Computed values

When triclinic O48Sc11W12Zn (P1, no. 1) is calculated with r²SCAN+U, the formation enthalpy is -2.84 eV per atom. When B2 AgMg (Pm-3m, no. 221) is calculated with r2SCAN meta-GGA, the formation enthalpy is -0.21 eV per atom. When it is measured, the formation enthalpy is -37.6 kJ/mol, or -0.195 eV/atom (B2).